Simulation summary

Q: What does GGA-PBE give for BaIr2As2 (I4/mmm)?
A: The volume is 21.8 Å³/atom.

Task: estimate the r2SCAN+U result for Mn2NiF6 (No. 136).
Answer: density 4.17 g/cm³ and energy above competing phases 3 meV/atom

Task: estimate the r²SCAN result for AcYS3 (No. 63).
Answer: calculated band gap 1.37 eV

Q: What does PBE0 give for BaPb2F6 (Pnma)?
A: The formation energy is -2.94 eV/atom.

Task: estimate the r²SCAN result for PbRh2Li (No. 225).
Answer: volume 15.4 Å³/atom

Q: What does HSE06 give for Sr2Cs3Cl7 (No. 139)?
A: The calculated least direct gap is 6.28 eV, the density is 2.94 g/cm³ and the energy above competing phases is 11 meV/atom.

Q: What does r²SCAN give for CuCs4O3 (No. 63)?
A: The calculated band gap is 0.00 eV.

Task: estimate the r2SCAN+rVV10 result for BiTlRb2S3 (No. 2).
Answer: density 5.00 g/cm³ and cohesive energy 3.13 eV/atom

Q: What does GGA-PBE give for Sc3LuO6 (No. 15)?
A: The formation energy is -3.43 eV/atom.

Q: What does r²SCAN give for CoCuLaSrO5 (No. 25)?
A: The calculated least direct gap is 0.47 eV.

Task: estimate the r2SCAN+D4 result for silver hexaselenohypodiphosphate (No. 149).
Answer: formation energy -0.13 eV/atom

Q: What does r²SCAN give for MgBF4Br (No. 15)?
A: The formation energy is -2.93 eV/atom.